DFT results

HSE06+D3(BJ) gives an ultrathin sheet of TaMo2S3Se3 (Cm) (2-layer) a D(E) averaged from about 0.2 eV below to about 0.2 eV above E_F of 0.240 states/eV per atom. PBEsol+D3 predicts that ordered Ga0.4Al0.6N (Imm2) (remark: doubtful) has a directionally averaged hole effective mass (harmonic mean) of 0.874 m_0. r²SCAN predicts that ordered Cd0.4Zn0.6S0.6Se0.4(100) surface (Imm2) (4.0 Å thick layer) has a surface energy γ of 0.37 J m-2. PBEsol+SOC gives a neutral O interstitial in BaOsTeO6 (P312) (27-atom cell) (remark: doubtful: the moment doesn't fit the electron count, so bands are partly filled on this k-mesh) a total spin magnetic moment of the cell of 1.724 Bohr magnetons, a maximum local spin moment of 0.404 Bohr magnetons and a magnitude of the largest atomic orbital magnetic moment of 0.079 Bohr magnetons. HISS gives BeHg2Te3 (Cmc21) a computed direct gap E_g,dir of 1.515 eV and a directionally averaged hole effective mass (harmonic mean) of 0.220 m_0. DD-r2SCANH gives a neutral Be vacancy (next to 2 S and 2 Se) in Be2Zn3SSe4 (Cm) (30-atom cell) a computed maximum bandgap in the neighbourhood of the Fermi energy of 3.375 eV and a computed ε(lowest unoccupied) − ε(highest occupied) of 0.000 eV. r²SCAN predicts that C substituting for S (6-fold site) in Nb3S4 (P63/m) (1 in 16) has a substitution energy of 2.53 eV. r²SCAN predicts that YAg2Al (Fm-3m) has a lattice constant a of 6.803 angstrom. GGA-PBEsol gives Mg2Sn5 (P4/mbm) a lattice constant a of 10.39 angstrom, a unit-cell edge length c of 3.238 angstrom, a density ρ of 6.098 g/cc, an average nearest-neighbor distance ⟨d_NN⟩ of 3.099 angstrom and a smallest interatomic separation of 3.067 angstrom. HSE predicts that a neutral nitrogen monovacancy (V_N) (next to 1 Al, 1 In and 4 Mg) in Mg3InAlN4 (Cc) (36 atoms per supercell, pure elements as reference) (remark: doubtful: it includes the strain energy of another functional's geometry) has a defect formation energy of 2.60 eV. rVV10 gives IrCo3Te8 (C2/m) a mean atomic volume of 24.4 A^3/atom. r2SCAN+D3(BJ) predicts that an ultrathin sheet of Mo3Re2S10 (Cm) (1-layer-thick film) has a ΔE_f of -0.74 eV atom⁻¹.